Calculated properties

formula	case	method	remark	result
initially bare TiN(100), after 11.2 exchanges per nm² of N for 2 O	one impact of a neutral 25 eV Ar atom, incident along the normal, on a line that passes 1.72 Å from O 0.4 Å above the top and 1.61 Å from O 0.2 Å above the top, slab at 0 K, depths below the host's highest atom, negative above it	r2SCAN molecular dynamics	one trajectory, not a mean	kinetic energy of the projectile at t = 40 fs 5.09 eV; kinetic energy of the projectile at t = 53.8 fs 4.51 eV; kinetic energy of the projectile at t = 72.6 fs 1.63 eV; kinetic energy of the projectile at t = 97.9 fs 1.98 eV; kinetic energy of the projectile at t = 134.8 fs 2.73 eV; kinetic energy of the projectile at t = 151.6 fs 2.74 eV
p(2×2)-reconstructed Si(100) (initially bare, buckled dimers) after an uptake of 13.5 F atoms nm⁻²	one impact of a neutral 50 eV Ar atom, incident at 30° from the normal, on a line that passes 1.53 Å from F 1.0 Å above the top and 1.74 Å from F 0.9 Å above the top, slab at 0 K, depths below the host's highest atom, negative above it	r2SCAN molecular dynamics	one trajectory, not a mean	kinetic energy of the projectile at t = 0.8 fs 50.01 eV; kinetic energy of the projectile at t = 5 fs 49.92 eV; kinetic energy of the projectile at t = 9.2 fs 49.22 eV; kinetic energy of the projectile at t = 13.5 fs 46.62 eV; kinetic energy of the projectile at t = 17.9 fs 43.98 eV; kinetic energy of the projectile at t = 22.3 fs 43.04 eV
fluorinated monoclinic HfO2(-111), with 18.3 F per nm², after adding 3.1 HF per nm²	one impact of a neutral 25 eV Ar atom, incident along the normal, on a line that passes 1.60 Å from F 2.5 Å below the top and 0.76 Å from F 3.6 Å below the top, slab at 0 K, depths below the host's highest atom, negative above it	r2SCAN molecular dynamics	the total energy wasn't well conserved; one trajectory, not a mean	kinetic energy of the projectile at t = 364.4 fs 2.09 eV
Si0.5Ge0.5(100)-(2×1), with one Cl on each dimer atom	one impact of a neutral 15 eV Ar atom, incident along the normal, aimed at a point 0.1 Å from the middle of the widest gap between the top atoms, on a line that passes 1.85 Å from Ge 1.2 Å below the top and 0.23 Å from Ge 2.5 Å below the top, slab at 0 K, depths below the host's highest atom, negative above it	r2SCAN molecular dynamics	one trajectory, not a mean	kinetic energy of the projectile at t = 48.1 fs 13.77 eV; kinetic energy of the projectile at t = 56.2 fs 11.41 eV; kinetic energy of the projectile at t = 71.6 fs 1.79 eV; kinetic energy of the projectile at t = 101.1 fs 1.97 eV; kinetic energy of the projectile at t = 155.1 fs 2.91 eV; kinetic energy of the projectile at t = 191.1 fs 3.06 eV